Calculated properties

Q: What does r2SCAN on r2SCAN+rVV10 geometries give for reacted AsH3 (split into As (on Mo) and 3 × H (on Mo)) on clean Mo(110) (adsorbate coverage of 0.89 per nm²) (remark: other products may be lower)?
A: The Φ_(surface+adsorbate) is 4.75 eV.

Task: estimate the r2SCAN on r2SCAN+rVV10 geometries result for reacted Me2S2 (split into 2 × CH3S (on Cu)) on clean Cu(111) (adsorbate coverage of 1.14 per nm²) (remark: other products may be lower).
Answer: Φ_(surface+adsorbate) 4.18 eV

Q: What does r2SCAN on r2SCAN+rVV10 geometries give for reacted SiHCl3 (split into Cl2HSi (on W) and Cl (on W)) on bare W(110) (coverage 0.88 per nm²) (remark: other products may be lower)?
A: The Φ_(surface+adsorbate) is 5.00 eV.

Task: estimate the r2SCAN on r2SCAN+rVV10 geometries result for intact adsorbed SiMe2(NMe2)2 on clean Co(0001) (adsorbate coverage of 1.19 per nm²).
Answer: Φ_(surface+adsorbate) 2.92 eV

Q: What does r2SCAN on r2SCAN+rVV10 geometries give for intact adsorbed tBuCOOH on clean Ru(0001) (adsorbate coverage of 0.99 per nm²)?
A: The Φ_(surface+adsorbate) is 4.07 eV.

Q: What does r2SCAN on r2SCAN+rVV10 geometries give for intact adsorbed ZrCl4 on clean Ir(111) (adsorbate coverage of 0.98 per nm²)?
A: The Φ_(surface+adsorbate) is 5.59 eV.

Q: What does r2SCAN on r2SCAN+rVV10 geometries give for intact adsorbed Zr(NMe2)4 on clean TiN(100) slab (adsorbate coverage of 0.86 per nm²)?
A: The Φ_(surface+adsorbate) is 2.43 eV.

Q: What does r2SCAN on r2SCAN+rVV10 geometries give for reacted Mo(CO)6 (split into C5MoO5 (on Al and Ru) and CO (on Al and Ru)) on clean RuAl(110) slab (adsorbate coverage of 1.00 per nm²) (remark: other products may be lower)?
A: The Φ_(surface+adsorbate) is 5.58 eV.